| Crystal | Space group | System | Method | Computed band gap [eV] |
|---|---|---|---|---|
| Zn4P2BrCl | I-4 | - | PBE0-1/3 | 4.00 |
| BiSr2F2 | - | (101)-oriented film, around 8 Å in thickness, indices relative to the ordered structure's axes, outermost F exchanged for Cl | HSE | 0.00 |